Simulation summary

r2SCAN+rVV10 shifted to the HSE06 gap predicts that rubidium silver niobium sulfide (Rb2AgNbS4) (Fddd, No. 70) has a refractive index na at 589 nm of 2.37, an index of refraction for b-polarized light (589 nm) of 2.27 and a n (E ∥ c, λ = 589 nm) of 2.23.
r2SCAN shifted to the HSE06 gap gives AsBaBiO5 (P-1, No. 2) a principal refractive index at 589 nm (axis inclined 35° to c) of 1.91, a refractive index at 589 nm nearly normal to the ac plane of 1.93 and a n (λ = 589 nm, E at 48° to a) of 1.97.
r2SCAN shifted to the HSE06 gap gives Ag2HfO8P2 (P-3, No. 147) a refractive index perpendicular to the c axis at 589 nm of 1.75 and a n (E ∥ c, λ = 589 nm) of 1.76.
r2SCAN+rVV10 shifted to the HSE06 gap predicts that Ag2S3SeSnSr (P1, No. 1) has a n (λ = 589 nm, E at 49° to a) of 2.60, a refractive index at 589 nm in a direction 39° from the b axis of 2.90 and a principal refractive index at 589 nm (axis inclined 43° to c) of 2.96.
r2SCAN+rVV10 shifted to the HSE06 gap predicts that C10H12ClN3O (P-1, No. 2) has a n (λ = 589 nm, E at 21° to a) of 1.54, a refractive index at 589 nm nearly normal to the ac plane of 1.91 and a principal refractive index at 589 nm (axis inclined 39° to c) of 1.97.
r2SCAN+U shifted to the HSE06 gap gives PbBi2NiO6 (R3) a refractive index perpendicular to the c axis at 589 nm of 2.59 and a n (E ∥ c, λ = 589 nm) of 2.50.
As measured, PdCl2 (monoclinic (?)) has a refractive index of 2.04 (at 589 nm, middle principal value) and a refractive index of 1.75 (at 589 nm, least principal value). r2SCAN+rVV10 shifted to the HSE06 gap gives beta-palladium chloride (R-3, No. 148) a refractive index perpendicular to the c axis at 589 nm of 2.75 and a n (E ∥ c, λ = 589 nm) of 2.69.
r2SCAN shifted to the HSE06 gap gives Cd2K2O6Te (C2/m, No. 12) an index of refraction at 589 nm for light polarized perpendicular to the ab-plane of 1.77, an index of refraction for b-polarized light (589 nm) of 1.85 and a refractive index na at 589 nm of 1.85.
r2SCAN shifted to the HSE06 gap predicts that NbO9RbS2 (Pnma, No. 62) has a refractive index na at 589 nm of 1.68, an index of refraction for b-polarized light (589 nm) of 1.70 and a n (E ∥ c, λ = 589 nm) of 1.73.
r2SCAN shifted to the HSE06 gap predicts that bismuth niobium oxide (Bi3NbO7) (P-1, No. 2) has a principal refractive index at 589 nm (axis inclined 21° to c) of 2.47, a refractive index at 589 nm in a direction 20° from the b axis of 2.51 and a n (λ = 589 nm, E at 24° to a) of 2.52.
r2SCAN+rVV10 shifted to the HSE06 gap predicts that cesium copper gold iodide (Cs2CuAuI6) (I4/mmm, No. 139) has a refractive index perpendicular to the c axis at 589 nm of 1.50 and a n (E ∥ c, λ = 589 nm) of 2.43.
r2SCAN shifted to the HSE06 gap predicts that Ca2MgNpO6 (P21/c) has a principal refractive index at 589 nm (axis inclined 4° to c) of 2.01, an index of refraction for b-polarized light (589 nm) of 2.02 and a refractive index at 589 nm nearly parallel to a* of 2.03.